When β-CuPd (under uniaxial strain of -1% in the [110] direction) is calculated with MEAM (force field) (remark: without LO-TO splitting), the highest-frequency Γ mode without LO–TO splitting is 179 cm-1.
We ran PBEsol on gallium antimonide-I (under uniaxial strain of +2.25% in the [111] direction, other dimensions fixed) and found that its elastic strain energy is 3.987 meV atom⁻¹ and its uniaxial tensile stress (negative in compression) is 2.169 GPa.
We ran MACE-MPA-0 (machine-learned potential) on SnAgAu$_{2}$ (P$\bar{6}$m2) and found that its lowest ω$_{opt}$(Γ) (< 0 if imaginary) is 63.93 cm-1.
When Ru$_{2}$LaP$_{2}$ (I4/mmm) is calculated with PBEsol, the ρ$_{0λ}$ along c is 8.320 10⁻¹⁶ Ω m².